- NaSr3UO6 in R-3c, no. 167: r²SCAN+U VB1–VB2 splitting in the spin channel of the VBM 0.00 eV, energy separation between the spin-up and spin-down valence-band maxima 1.44 eV
- CuCoF4 in Cmmm, no. 65: r²SCAN+U VB1–VB2 splitting in the spin channel of the VBM 1.07 eV, energy separation between the spin-up and spin-down valence-band maxima 0.36 eV
- C14H14MnN10 in P21/c: r²SCAN+rVV10 VB1–VB2 splitting in the spin channel of the VBM 0.00 eV
- FeInIrO6 in P-31c, no. 163: r²SCAN+U VB1–VB2 splitting in the spin channel of the VBM 0.01 eV
- SrLaCoMnO6 in Cm, no. 8: r²SCAN+U VB1–VB2 splitting in the spin channel of the VBM 0.01 eV
- NiCo3O8 in C2/m: r²SCAN+U VB1–VB2 splitting in the spin channel of the VBM 0.00 eV
- CsHgNiF6 in Imma, no. 74: r²SCAN+U VB1–VB2 splitting in the spin channel of the VBM 0.00 eV
- La3NiFeS7 in P63, no. 173: r2SCAN meta-GGA VB1–VB2 splitting in the spin channel of the VBM 0.01 eV
- Pu2SeS2 in Immm, no. 71: r²SCAN+rVV10 VB1–VB2 splitting in the spin channel of the VBM 0.00 eV
- SrRhPuO6 in P-31c: r2SCAN meta-GGA VB1–VB2 splitting in the spin channel of the VBM 0.00 eV
- PbBeCrF6 in P1, no. 1: r²SCAN+U VB1–VB2 splitting in the spin channel of the VBM 0.64 eV
- EuAg2SiSe4 in I222: r²SCAN+rVV10 VB1–VB2 splitting in the spin channel of the VBM 0.00 eV
- K2TlNpS4 in P2/m, no. 10: r²SCAN+rVV10 VB1–VB2 splitting in the spin channel of the VBM 0.07 eV
- K4CuZn3F12 in Im-3m, no. 229: r2SCAN meta-GGA VB1–VB2 splitting in the spin channel of the VBM 0.59 eV
- TlIrIO6 in P312, no. 149: r2SCAN meta-GGA VB1–VB2 splitting in the spin channel of the VBM 0.20 eV
- Mn2V2O7 in P21/c, no. 14: r²SCAN+U VB1–VB2 splitting in the spin channel of the VBM 0.00 eV
- CaGdCuTe3 in Cmcm, no. 63: r²SCAN+rVV10 VB1–VB2 splitting in the spin channel of the VBM 0.01 eV
- CrMoSe2S2 in P-6m2, no. 187: r²SCAN+rVV10 VB1–VB2 splitting in the spin channel of the VBM 0.16 eV
- CsRuF5 in C2/c, no. 15: r2SCAN meta-GGA VB1–VB2 splitting in the spin channel of the VBM 0.00 eV
- Na4RuN3 in Cc: r2SCAN meta-GGA VB1–VB2 splitting in the spin channel of the VBM 1.26 eV
- CsPdI2Br6 in C2, no. 5: r²SCAN+rVV10 VB1–VB2 splitting in the spin channel of the VBM 0.25 eV
- RbUReO6 in Imm2: r²SCAN+U VB1–VB2 splitting in the spin channel of the VBM 0.01 eV
- BiCrO3 in P21/c, no. 14: r²SCAN+U VB1–VB2 splitting in the spin channel of the VBM 0.29 eV
- LiEu2RuO6 in P21/c, no. 14: r2SCAN meta-GGA VB1–VB2 splitting in the spin channel of the VBM 0.00 eV